Formula  Space group  System  Method  Work function [eV]
(110)-oriented cubic antiperovskite Ni<sub>3</sub>GaN surface  -  NSP calculation  r2SCAN  4.8
AlB2-type MgB2  P6/mmm  (10-12) surface  PBEsol  3.6
Ti-Fe-Co compound TiFe<sub>4</sub>Co<sub>4</sub>  I4/mmm  (332)-oriented surface  r2SCAN  4.1
VRe<sub>4</sub>B<sub>3</sub> (vanadium rhenium boride)  I4/mcm  (001)-oriented surface  PBEsol  5.2
Sr-Cu-Al compound SrCu<sub>2</sub>Al<sub>2</sub>  I4/mmm  (213)-oriented surface  r2SCAN  3.6
Y-Pd-Sn compound Y<sub>2</sub>PdSn<sub>6</sub>  Cmmm  (131)-oriented surface  r2SCAN  4.0
Zr<sub>5</sub>Te<sub>4</sub> (zirconium telluride)  I4/m  (210)-oriented surface  r2SCAN  3.5
CaRh3As2  C2/m  (40-1) surface  r2SCAN  3.6